DFT results

MgO (space group Fm-3m), B on Mg's site next to Ti on Mg's site, charge +2, spin 1/2, about C1 symmetry, nucleus: Mg with 6 O at 2.07 to 2.24 Å, 2.94 Å from the atom with the most spin; PBEsol on HSE06 geometries; quadrupole coupling eQVzz/h of ²⁵Mg 5.36 MHz; net spin on the atom (in its Voronoi cell) 0.004 electrons